Q: What does rev-vdW-DF2 give for Ca3Ga2As4 (C2/c)?
A: The volume per atom is 24.6 A^3/atom.